Simulation summary

Crystal, Case, Method, Remark, Result
amorphous SiO2 with 4.1 OH per nm², "surface O atom (bonded to Si, and to Si of the adsorbate; 0.4 Å below the adsorbate-free surface's top heavy atom) beside the adsorbed product of the step O-H* + SiHCl3 → O-SiHCl2* + HCl, coverage 0.69 per nm²", r2SCAN ΔSCF on r2SCAN+rVV10 geometries, "its lab check passed, but had no case like this; one small patch, and a learned potential made the glass; the surface is metastable, as it has a lower form; the product may have lower forms", "E_B(O 1s) (adsorbate-free surface E_vac = 0, calibrated to one experimental line) 538.52 eV; binding energy offset of the oxygen 1s photoemission peak from the substrate's own peak 0.31 eV; O 1s XPS shift due to initial-state effects, measured from the substrate's own peak 0.25 eV; relaxation contribution to the O 1s chemical shift with respect to the substrate peak 0.06 eV"
isolated Pt atom on free-standing monolayer 1H-MoS2 containing a tilt grain boundary of misorientation angle 21.8° made of 5- and 7-membered rings with Mo-Mo homoelemental bonds, -, RPBE on r2SCAN+rVV10 geometries, not checked against measurements; leaving the opening costs more, energy barrier for passing through the monolayer from the landing site 1.75 eV
Mo monomer at an A step (square microfacet) on Ru(0001), -, transition-state theory on PBEsol, the same calculation in r2SCAN+rVV10 missed its lab check on barriers, single-path rate of adatom descent at the step via the hopping mechanism at 25 °C 4.9e-07 s⁻¹; single-path rate of adatom descent at the step via the hopping mechanism at 100 °C 0.0028 s⁻¹; single-path rate of adatom descent at the step via the hopping mechanism at 250 °C 55 s⁻¹; single-path rate of adatom descent at the step via the hopping mechanism at 400 °C 13000 s⁻¹
B3 AlAs, "Cu_Al center, defect charge of -2", r²SCAN, -, direction-independent on-site spring constant k of copper 5.4 eV/Å²
Cl-covered Si(001)-2×1, "neutral N atom on Si's site, 2.36 nm² supercell", r2SCAN+rVV10, this method missed its lab check; includes a rearrangement of the surface; the dopant has lost some of that site's bonds, "energy change on moving the atom from the ninth layer to the top layer -0.78 eV; second-layer (first subsurface layer) segregation energy, referenced to the ninth layer, negative if favourable -0.85 eV"
bare β-phase Si3N4 (0001) surface, "reaction Hf(NMe2)4 → Hf(NMe2)3* + NMe2* (dissociative adsorption), 1.50 nm² supercell", r2SCAN+rVV10, not checked against measurements, "adsorption energy prior to reaction, negative for binding -6.26 eV"
the reaction Mo(acac)* → Mo* + acac* on Mo(321), acac: acetylacetonate, harmonic transition-state theory on RPBE//rev-vdW-DF2, -, "log10 k_f(200 °C) in s⁻¹ 12.5; log10 k_f(300 °C) in s⁻¹ 12.7; log10 k_f(400 °C) in s⁻¹ 12.8; log10(k_rev/s⁻¹) at 300 °C, per site at unit coverages 10.8"
"OH-covered am-Al2O3 in a rearranged geometry, with 0.9 × 10¹⁴ OH/cm² replaced by Cl", 1.11 nm² supercell, r2SCAN+rVV10, from a provisional projection; one patch of a glass that a learned potential made, "initial mean ICOHP of intact Al–O backbonds, surface Al later bonded to 1 added Cl -5.72 eV; average Al-O back-bond ICOHP after surface modification (unbroken bonds, surface Al with 1 added Cl) -5.78 eV"
reaction Al(CH3CH(CH2)CH3)2(Me-amd)* → Al(CH3CH(CH2)CH3)(Me-amd)* + CH3CH(CH2)CH3* on Al-terminated θ-CuAl2(001), "Me-amd: N,N'-dimethylacetamidinate", optB88-vdW//rev-vdW-DF2, this method puts whole depositions too far uphill, "reaction energy E_rxn, non-interacting separate adsorbates -0.09 eV"
a 4-atom W cluster on Ag(111), unreacted with the surface, RPBE, the same calculation in r2SCAN+rVV10 missed its lab check, energy of the heaped or upright form less the flat-lying form -0.13 eV
gaseous tin tetrachloride (SnCl4), "Sn atom (bonded to 4 Cl), isolated-molecule calculation", HSE06 ΔSCF on r2SCAN+rVV10 geometries, -, core-level Sn 3d5/2 binding-energy shift (relative to Sn bonded to 4 C in gaseous SnMe4) 3.78 eV
CH3CN adsorbed on Al/Ni-terminated NiAl(110), -, rev-vdW-DF2, -, C–N bond length in the adsorbate 1.32 Å
amorphous In-Ga oxide (In:Ga = 1:5), "O atom (bonded to 1 In and 2 Ga; 3.41 Å from the defect) at interstitial H (charge -1; as a hydroxyl; nearest metals Ga at 2.6 Å, Ga at 2.6 Å, In at 2.8 Å, Ga at 3.1 Å and Ga at 3.1 Å)", HSE06 on r2SCAN geometries, "such values missed their lab check; a learned potential made the glass; metals trap two of the electrons, and in HSE06 such forms are almost never as stable as charge +1", NQCC C_Q for ¹⁷O 5.09 MHz
neutral Cu atom interacting with a neutral Y atom in vacuum, "zero of energy at infinitely separated atoms, lowest electronic state obtained", scalar-relativistic MP2, not checked against measurements, pair interaction energy at an interatomic distance of 0.35 Å 4937.4 eV; pair interaction energy at an interatomic distance of 0.4 Å 3447.3 eV; pair interaction energy at an interatomic distance of 0.45 Å 2461.3 eV; pair interaction energy at an interatomic distance of 0.5 Å 1796.0 eV; pair interaction energy at an interatomic distance of 0.6 Å 1016.0 eV; pair interaction energy at an interatomic distance of 0.7 Å 553.0 eV
O interstitial in amorphous In-Zn-O (In:Zn = 2:1), "peroxo site (q = 0 geometry), O(1)–In 2.11/2.23 Å, O(2)–Zn 1.97 Å, O(2)–In 2.20 Å", HSE06, "a learned potential made the glass; not checked against measurements, and a related check on crystals missed; the RPA puts such levels lower in energy; one site in one model", charge-state transition level (0/-2) under the CBM 0.35 eV
bare C54-TiSi2(001), "surface Ti atom (bonded to 8 Si, and to Br of the adsorbate; level with the adsorbate-free surface's top heavy atom) beside intact adsorbed HBr, coverage 0.64 per nm²", r2SCAN on r2SCAN+rVV10 geometries, "the thin slab distorts; the surface is metastable, as it has a lower form; at best metastable, as a reacted form is lower", net Bader charge of the titanium atom in the ground state 1.25 e; Bader charge of Ti with the core hole (hole charge included) 0.84 e